Crystal; Space group; Functional; Calculated band gap [eV]
Tl2RuBr6; #128; r2SCAN+rVV10; 0.38